Calculated properties

Crystal	Space group	Case	Functional	Calculated band gap [eV]	experiment
NaNbS2	P6_3/mmc, #194	-3.6% biaxial strain in the (10-10) plane	GW (G0W0 from PBEsol)	1.05	-
Sn4S7Se	R3m, #160	-	DFT (PBE)	0.98	-
CuAu-ordered Ga2AsSb	-	on the lattice of In2AsSb	LDA (VWN)	0.00	unstrained GaAs0.5Sb0.5 (alloy, F-43m): band gap = 0.81 eV
rhombohedral LaGaO3	-	started as R-3c	DFT (PBE)	3.39	LaGaO3 (orthorhombic perovskite, Pnma): band gap = 4.4 eV